Calculated properties

According to SevenNet-0 (machine-learned potential), Rb3RhCl6 [P-3m1] has a volume per atom of 36.7 Å³/atom. At the r2SCAN level, Nb5WSn2 [P-4m2] shows a volume per atom of 18.2 Å³/atom. At the GFN1-xTB (tight binding) level, Ga4AsP2Bi [P-42m] shows a volume per atom of 26.3 Å³/atom. According to r2SCAN, BaPtO3 [P63mc] has a volume per atom of 15.7 Å³/atom.